{"formula": "C13H14N2O2", "sg": "P-1", "xc": "HSE06 hybrid DFT", "computed band gap [eV]": 2.52}
{"formula": "TlAtCl4", "sg": "Fddd", "xc": "HSE06 hybrid DFT", "computed band gap [eV]": 2.62}
{"formula": "LaRuGe", "sg": "I4/mmm", "xc": "r2SCAN meta-GGA", "imaginary part of the interband dielectric function at 0.5 eV": 22, "imaginary part of the interband dielectric function at 0.75 eV": 17, "imaginary part of the interband dielectric function at 1 eV": 14, "imaginary part of the interband dielectric function at 1.25 eV": 22, "imaginary part of the interband dielectric function at 1.5 eV": 22, "imaginary part of the interband dielectric function at 2 eV": 23}
{"formula": "lutetium platinum arsenide LuPtAs", "sg": "P6₃/mmc", "xc": "r2SCAN meta-GGA", "number of 5d electrons per lutetium atom in filled states": 2.1, "centre of gravity of the occupied Lu 5d states with respect to the Fermi energy [eV]": -3.51, "number of 4f electrons per lutetium atom in filled states": 14, "centre of gravity of the occupied Lu 4f states with respect to the Fermi energy [eV]": -5.39, "number of 5d electrons per platinum atom in filled states": 8.9, "centre of gravity of the occupied Pt 5d states with respect to the Fermi energy [eV]": -3.84}
{"formula": "lanthanum gallium silicide LaGaSi", "sg": "P6₃/mmc", "xc": "r2SCAN meta-GGA", "Re(ε) at 633 nm": -0.81, "imaginary part of the relative permittivity at 633 nm": 15}
{"formula": "Rb3Sr2UTe6", "sg": "C2/m", "xc": "r2SCAN+rVV10", "magnitude of the U spin magnetic moment with spin-orbit coupling [μB]": 1.52}
{"formula": "rubidium lanthanum cerium sulfide Rb₃LaCe₂S₆", "sg": "C2/m", "xc": "r2SCAN+rVV10", "mean Bader effective charge Q_B of Rb [e]": 0.80, "mean Bader effective charge Q_B of La [e]": 1.92, "mean Bader effective charge Q_B of Ce [e]": 1.89, "mean Bader effective charge Q_B of S [e]": -1.35}
{"formula": "SnZnGe₂Cl₈", "sg": "P1̄", "xc": "r2SCAN+rVV10", "m_e* [mₑ]": 0.89}
{"formula": "yttrium chromium tantalum oxide YCrTaO₆", "sg": "P3̄1c", "xc": "r2SCAN+U", "average volume of yttrium atoms by Bader partitioning [Å^3]": 12.7, "average volume of chromium atoms by Bader partitioning [Å^3]": 6.7, "average volume of tantalum atoms by Bader partitioning [Å^3]": 8.9, "average volume of oxygen atoms by Bader partitioning [Å^3]": 13.5}
{"formula": "ordered WTe₀.₅S₁.₅", "sg": "P6̄m2", "xc": "r2SCAN+rVV10", "E above hull [meV atom⁻¹]": 74, "cohesive energy [eV/atom]": 5.40, "ρ [g cm⁻³]": 8.28, "formation energy E_f calculated with spin–orbit coupling (SOC) [eV/atom]": -0.616}
{"formula": "intermetallic Hf₂PtZn", "sg": "P4/mmm", "xc": "r2SCAN meta-GGA", "formation energy per atom [eV/atom]": -0.62}
{"formula": "silver lead indium chloride Ag₂PbInCl₈", "sg": "P2/m", "xc": "r2SCAN+rVV10", "density of states at the Fermi energy including spin-orbit interaction [per eV per atom]": 0.29}
{"formula": "rubidium cerium actinium telluride Rb₂CeAcTe₄", "sg": "P2/m", "xc": "r2SCAN+rVV10 shifted to the HSE06 gap", "n(0)": 2.22, "clamped-ion dielectric permittivity ε(∞)": 4.94, "index of refraction at 589 nm": 2.35, "optical birefringence (λ → ∞)": 0.109, "Δn(589 nm)": 0.146, "direct absorption edge (α = 1 μm⁻¹) [eV]": 3.36}
{"formula": "barium zinc iridium oxide Ba₃ZnIr₂O₉", "sg": "P6₃/mmc", "xc": "HSE06 hybrid DFT", "maximum magnitude of the atomic-sphere moment μ(Ir) [μB]": 0.40, "maximum magnitude of the atomic-sphere moment μ(O) [μB]": 0.14}
{"formula": "intermetallic YPtAg", "sg": "P1̄", "xc": "r2SCAN meta-GGA", "imaginary part of the interband dielectric function at 0.5 eV": 50, "imaginary part of the interband dielectric function at 0.75 eV": 35, "imaginary part of the interband dielectric function at 1 eV": 30, "imaginary part of the interband dielectric function at 1.25 eV": 25, "imaginary part of the interband dielectric function at 1.5 eV": 18, "imaginary part of the interband dielectric function at 2 eV": 12}
{"formula": "intermetallic Hf₂MnZn", "sg": "P4/mmm", "xc": "r2SCAN meta-GGA", "PDOS(E_F) of hafnium 5d orbitals per eV per atom of Hf": 0.64, "PDOS(E_F) of manganese 3d orbitals per eV per atom of Mn": 0.96, "PDOS(E_F) of zinc 3d orbitals per eV per atom of Zn": 0.013}